Computed values

C on O's site in hexagonal La2O3 in P-3m1 (net spin 1 μB at charge +5 and 0 μB at charge +4, in a metastable form at charge +5) was studied in r²SCAN (remark: it has rearranged away from the named sites; one charge is never the lowest (negative U); an unsure charge correction; one charge would lose its carrier to a band; from an extrapolated curve; such values missed their lab check), where its lattice relaxation energy in charge state +5, starting from the relaxed structure of charge state +4 equals 1.10 eV and its Huang–Rhys factor in charge state +5, starting from the geometry of charge state +4 equals 37.
N on O's site in HfZrO4 in Pc (on the O site with 2 Hf + 2 Zr neighbours at a mean 2.19 Å, net spin 1 μB at charge 0 and 0 μB at charge -1, in a metastable form at charge 0) was studied in r²SCAN (remark: one charge is never the lowest (negative U); such values missed their lab check), where its lattice relaxation energy in charge state 0, starting from the relaxed structure of charge state -1 equals 0.93 eV, its Huang–Rhys factor in charge state 0, starting from the geometry of charge state -1 equals 27, its ħΩ (charge 0, 0/-1 configuration coordinate) equals 27 meV, its lattice relaxation energy in charge state -1, starting from the relaxed structure of charge state 0 equals 1.15 eV, its Huang–Rhys factor in charge state -1, starting from the geometry of charge state 0 equals 32 and its ħΩ (charge -1, 0/-1 configuration coordinate) equals 31 meV.